Computed values

Compound	System	Method	Remark	Forming H–C bond length [Å]	Mayer bond order of the forming H-C bond
the transition state of the gas-phase protolysis NiCp(NO) + HCOOH → Ni(HCOO)(NO) + CpH	singlet path	ωB97X-D3(BJ)	spin-contaminated	1.34	0.54